Within r2SCAN meta-GGA, substitutional Hf on the Ta site (Hf_Ta) in A15 Ta₃Sn (1 out of 24) is found to have an electronic density of states near the Fermi level (within about 0.4 eV) of 0.943 states/eV per atom.
Within HSE03, a neutral Al antisite on the Zr site (Al_Zr) (site 2 of 5) in ScZr₁₂Al₃ (P4/mmm) (supercell of 32 atoms) is found to have an electronic density of states near the Fermi level (within about 0.4 eV) of 0.819 states/eV per atom.